## gaseous Au(PF3)⁻, singlet, anion of: (trifluorophosphine)gold
ωB97X-D3(BJ) results
zero point energy (ZPE): 0.233 eV
lowest normal-mode frequency (harmonic): 114 cm⁻¹
maximum harmonic vibrational wavenumber: 808 cm⁻¹

## SiOCH, modeled as methylated amorphous SiO2 with 2.8 Si-CH3 and 1.4 OH per nm², reaction O-H* + Ru(EtCp)2 → O-Ru(EtCp)* + EtCpH (Ru(EtCp)2 = bis(ethylcyclopentadienyl)ruthenium) at a full inhibitor layer of tris(dimethylamino)(methyl)silane (bound by SiMe(NMe2)3 + H* → SiC5H15N2* + C2H7N; 0.7 per nm²), 1.45 nm² cell, gas at 10 Pa
transition-state theory on HSE06-D3(BJ)//r2SCAN+rVV10 results
remark: not checked against measurements; one patch of a glass that a learned potential made; the slab may have a lower form; with estimated vibrations
log10(r_net / s⁻¹) per site at 150 °C, competing reactions neglected: -24.8
log10(r_net / s⁻¹) per site at 250 °C, competing reactions neglected: -19.3
log10(r_net / s⁻¹) per site at 350 °C, competing reactions neglected: -16.0

## Ag at the coincidence interface of Cu(111) with β-Si3N4(0001), one solute atom per 0.50 nm², matched at 9:1 surface cells, rotated by 0°, Si3N4 strained by -0.3% and -0.3%
DFT (PBEsol) results
remark: not checked against measurements; an idealized interface, with no sites tried inside the Si3N4
segregation energy at the preferred site with respect to the substitutional position in bulk Cu (negative = exothermic): -0.26 eV

## the gas-phase dissociative electron attachment e⁻ + CuCl(CO) → Cu(CO) + Cl⁻
ωB97M-V//ωB97X-D3(BJ) results
remark: not checked against measurements
Eth (thermochemical, 0 K): 1.48 eV

## the aqueous cleavage of the Si-O bond of SiF3-OB(OH)2 (a cluster model of borosilicate glass) by water (helped by H3PO4), 3 further explicit waters, etchant at 1 mol/L, associative path
ωB97M-V/SMD//B3LYP-D4 results
remark: this method missed its lab check
Gibbs free energy of the product complex relative to the separated reactants at 25 °C: 6.5 kJ/mol

## attack of water that breaks the Ge–Ge bond of the SiGe cluster model Ge(GeH3)(SiH3)(OH)-GeH3 in the aqueous phase, 3 further explicit waters, in pure water, direct path with no adduct
ωB97M-V/C-PCM//B3LYP-D4 results
remark: this method missed its lab check
Gibbs free energy of the reactant complex relative to the separated reactants at 25 °C: 20.2 kJ/mol
Gibbs energy of the transition state relative to the separated reactants (Ge-O forms, Ge-Ge breaks and H transfer, 25 °C): 148.7 kJ/mol
Gibbs free energy of the product complex relative to the separated reactants at 25 °C: 22.7 kJ/mol

## a-InGaO (In:Ga = 3:1), O atom (bonded to 2 In and 1 Ga; 3.29 Å from the defect) at an O vacancy (charge 0; the missing O was bonded to 1 In and 2 Ga; nearest metals Ga at 2.0 Å, In at 2.0 Å, Ga at 2.7 Å, Ga at 3.2 Å and In at 3.5 Å)
HSE06 on r2SCAN geometries results
remark: such values missed their lab check; a learned potential made the glass
C_Q(¹⁷O): 6.43 MHz

## amorphous InGaZnO4 with 6.9 OH per nm², surface In atom (bonded to 4 O, and to Cl of the adsorbate; 1.4 Å below the adsorbate-free surface's top heavy atom) beside intact adsorbed Si2Cl6, coverage 0.86 per nm²
r2SCAN on r2SCAN+rVV10 geometries results
remark: one small patch, and a learned potential made the glass; the surface is metastable, as it has a lower form; at best metastable, as a reacted form is lower; a bond of the surface opens
ground-state Bader charge of In: 1.91 e
Bader atomic charge q(In) in the core-hole final state, hole charge counted: 2.30 e

## amorphous MoO3 with 4.1 OH/nm² (model of the native oxide on Mo), reaction [C6H6N]* + MoCl5 → Cl* + [C6H6N]MoCl4 at a full inhibitor layer of aniline (bound by aniline + OH* → C6H6N* + H2O; 2.7 per nm²), 1.46 nm² cell
HSE06-D3(BJ)//r2SCAN+rVV10 results
remark: not checked against measurements; a structure isn't fully relaxed; one patch of a glass that a learned potential made
reaction energy including product desorption, relative to the separated reactants: 0.17 eV

## Y single atom on pristine 1H-phase MoTe2 monolayer, free-standing, where it lands
r2SCAN+rVV10 results
remark: this method missed its lab check
atom-to-midplane distance of the sheet: 3.85 Å

## fluorinated monoclinic ZrO2(001), with 7.5 bridging F per nm², recoil ejection of O from the surface, kick along the outward normal to the O atom, which has 2 O-Zr bonds to the surface and lies 0.22 Å below the highest atom, 1.07 nm² cell at 0 K, one trajectory after a recoil of 10.43 eV
r2SCAN molecular dynamics results
restoring force F acting on the recoiling O atom at 65.07 fs: 0.34 eV/Å

## atomic H adsorbed on Si(100)-(2×1), with one H on each dimer atom, coverage 0.85 per nm²
r2SCAN+rVV10 results
remark: a bond of the surface opens
minimum H-Si distance between adsorbate H and surface Si: 1.50 Å

## 4H-SiC (P63mc), P on Si's site next to interstitial C, 4H polytype, charge +1, spin 1, on the hexagonal site of Si, about Cs symmetry, nucleus: C with 1 C at 1.36 Å and 2 Si at 1.79 Å, part of the defect and with the most spin
r2SCAN on HSE06 geometries results
remark: in a test radical the isotropic part was over 25% off the all-electron value
isotropic ¹³C hyperfine coupling constant: 48.0 MHz
axial component b of the carbon-13 hyperfine tensor (A∥ = a + 2b): 28.9 MHz

## a 5-layer stack of WS2 in AbA BcB CaC BcB CbC stacking, sites lettered from the bottom, anions in capitals
rev-vdW-DF2 with spin-orbit coupling results
remark: not checked against measurements
mean electrostatic potential at the atomic positions in layer 2 referenced to that in layer 1 (bottom layer counted first): -51.7 mV
mean electrostatic potential at the atomic positions in layer 3 referenced to that in layer 2 (bottom layer counted first): -59.7 mV
mean electrostatic potential at the atomic positions in layer 4 referenced to that in layer 3 (bottom layer counted first): 58.9 mV
mean electrostatic potential at the atomic positions in layer 5 referenced to that in layer 4 (bottom layer counted first): -8.4 mV

## the aqueous cleavage of the Ge-H bond of GeH(GeH3)2-H (a cluster model of germanium) by water (helped by ethylenediamine), 3 further explicit waters, etchant at 1 mol/L, associative path
ωB97M-V/SMD//B3LYP-D4 results
remark: this method missed its lab check; no saddle was found, so a constrained structure stands in for it
electronic energy of TS2 (Ge-H bond cleavage) relative to the separated reactants: 106.1 kJ/mol

## neutral Ga atom interacting with a neutral Ta atom in vacuum, lowest electronic state found, relative to the separate atoms
scalar-relativistic r2SCAN results
remark: not checked against measurements; lacks spin-orbit coupling, which matters here
pair interaction energy at an interatomic distance of 1.6 Å: 10.90 eV
pair interaction energy at an interatomic distance of 1.8 Å: 3.702 eV
pair interaction energy at an interatomic distance of 2 Å: 0.308 eV
pair interaction energy at an interatomic distance of 2.2 Å: -1.357 eV
pair interaction energy at an interatomic distance of 2.4 Å: -1.963 eV

## gallium nitride (GaN), nitrogen antisite on the gallium site (N_{Ga}), charge -1, spin 1/2, about Cs symmetry, nucleus: Ga with 4 N at 1.86 to 1.97 Å, 3.45 Å from the atom with the most spin
r2SCAN on HSE06 geometries results
remark: the isotropic part lacks core polarization; in a test radical the isotropic part was over 25% off the all-electron value
gallium-69 contact hyperfine constant: -11.7 MHz
anisotropic part (A∥ − a_iso)/2 of the ⁶⁹Ga hyperfine interaction: 0.62 MHz

## CHC(ads) on (Co,Si)-terminated CoSi(100) with SiCl(ads) already present at 9.4 nm⁻², 1.17 nm² cell
RPBE//rev-vdW-DF2 results
remark: the same calculation in rev-vdW-DF2 missed its lab check on clean surfaces; the layer rearranges into a higher form than its reference, and a lower one may exist
energy of formation from CH4(g) and H2(g): 5.56 eV
change in E_ads with respect to the pristine surface (positive = less strongly bound): 1.79 eV

## gas-phase dissociative electron attachment e⁻ + GeH2(OMe) → GeH2⁻ + OCH3
r2SCAN-D4//ωB97X-D3(BJ) results
remark: not checked against measurements
Eth (thermochemical, 0 K): 1.37 eV

## one Mn atom on a free-standing octahedral (1T) HfSe2 monolayer missing one Se atom from the upper face and a nearest Se atom from the lower face
HSE06+rVV10 on r2SCAN+rVV10 geometries results
remark: not checked against measurements; the top is a crossing of two electronic states; the empty opening is metastable; assumes that the spin changes freely
penetration barrier through the sheet from the landing site: 1.38 eV

## the reactant complex of the gas-phase reaction Si(CH3)3(N(CH3)2) + cyclo[OSiH2OSiH2OSiH2] → Si(CH3)3(OSiH2OSiH2OSiH2N(CH3)2), singlet; second reactant: a molecular model of a siloxane ring of three Si; surface modeled: silica
ωB97X-D3(BJ) results
Si–N distance (bond formed in the reaction): 2.41 Å
MBO(Si–N) for the bond formed during the reaction: 0.26

## an O vacancy near the interface of HfO2/SiO2 on Si(110), 2.9 Å into the amorphous HfO2 from interface 2, the first interface of SiO2 with HfO2, at a site bonded to 4 Hf
HSE06 hybrid DFT results
remark: one site in one model; one charge is only metastable; the glass itself may hold the carrier; the defect moves or rebonds away from this site; a nearby site is lower; a lower state of another sort isn't counted; a lower structure may be missing; this method missed its lab check; includes rebonding
ΔQ (+2/0): 18.8 amu^½ Å

## a vacancy of Si in free-standing monolayer WSi2N4
HSE06 hybrid DFT results
remark: depends on the cell's size; not checked against measurements
formation energy when neutral (from diamond-structure Si): 10.20 eV

## gas-phase ion-pair formation e⁻ + SnMe3(NEt2) → SnMe3⁻ + NEt2⁺ (rearranged) + e⁻
ωB97M-V//ωB97X-D3(BJ) results
remark: not checked against measurements
Eth (thermochemical, 0 K): 6.24 eV

## the gas-phase reaction TaF4(OEt) → TaHF4 + MeCHO
PBE0-D3(BJ) results
remark: not checked against measurements; the saddle lies below the separated products
ΔH‡_298K for a single step: 191.6 kJ/mol
one-step activation entropy at 298 K and 1 bar: -11 J/(mol K)

## tetragonal intermetallic Al3Hf (No. 139), single Al self-diffusion hop by the vacancy mechanism, 2.96 Å jump with fractional vector 0, -0.5, 0.25, from the 2b Al site to the 4d Al site, D022 structure
LAK + a wind-force scattering model results
remark: the same calculation in r2SCAN missed its lab check; the scattering model may not suit this case; its sign is often wrong in transition metals
K (= Z*w·ρ, j ∥ jump direction, negative along the electron flow): -289 micro-ohm cm

## monoclinic HfO2, zirconium substitutional on hafnium (Zr_{Hf}), with the pure elements as reservoirs
r2SCAN with HSE06 band edges results
remark: not checked against measurements
formation energy with the Fermi level at midgap: 0.17 eV
most stable charge state with the Fermi level at midgap: 0.00 e

## benzotriazole adsorbed on bare Ge(100), with buckled dimers (p(2×2)), coverage 0.78 per nm², intact
rev-vdW-DF2//r2SCAN+rVV10 results
remark: the same calculation in r2SCAN+rVV10 missed its lab check
binding energy to the surface (negative if bound): -1.19 eV

## Mo(110) with one threefold-site O atom per two top-layer Mo atoms (2×1 periodicity), S atom (in C2H5S; bonded to C, and to 3 Mo of the surface) of reacted EtSH (split into C2H5S (on Mo) and H (on Mo)), coverage 0.89 per nm²
PBEsol ΔSCF on r2SCAN+rVV10 geometries results
remark: not checked against measurements; other products may be lower
core-level S 2p3/2 binding-energy shift (relative to S bonded to H and C in gaseous EtSH, after adding the adsorbate-free surface's work function): -1.67 eV

## Ta(CH3O)2N* dissociation into Ta(CH3O)2* and N* on the N-terminated ε-TaN(10-11) surface
rev-vdW-DF2 results
remark: this method missed its lab check
forward activation barrier from the adsorbed reactant: 1.46 eV

## tetragonal P42/nmc Hf0.5Zr0.5O2 with In and Ta substituting 6.25% and 6.25% of the cations, respectively, stress-free, one quasi-random Hf14Zr14In2Ta2O64 cell
r2SCAN+rVV10 results
effective coordination of Ta atoms: 5.8
average bond length lav of Ta: 2.011 Å
effective coordination of O atoms: 3.2
average bond length lav of O: 2.130 Å

## O(2×2)/Ru(0001) surface with hcp-site O at 1/4 ML coverage, C atom (bonded to 3 H and C; 4.5 Å above the adsorbate-free surface's top heavy atom) of intact adsorbed acetylacetone (enol), coverage 0.99 per nm²
r2SCAN ΔSCF on r2SCAN+rVV10 geometries results
remark: its lab check passed, but had no case like this; the hole is probably overscreened in this small cell; a charge-transfer final state, so the main line may lie higher
C 1s binding energy (referenced to the Fermi level, calibrated to one measured line): 285.94 eV